Within r2SCAN+rVV10, the etch step (*Ge)2(*GeH)SiF + HF(g) + H2O(g) → (*Ge)(*GeH)SiF2 + *GeH + H2O(g) (HF breaking the Si-Ge back bond, with H2O as the proton's relay) on H-terminated Si0.5Ge0.5(100)-(2×1) with one H per dimer atom (at the Si atom initially bonded to one F (1.61 Å) and three Ge (2.38, 2.39, 2.45 Å), 2.39 Å bond cleaved, 1.22 nm² surface cell) (remark: one random arrangement of the alloy) is found to have a vibrational zero-point term in the energy of co-adsorption of both unreacted molecules of 0.18 eV and a ΔZPE of reaction (isolated reactants to isolated products) of 0.01 eV.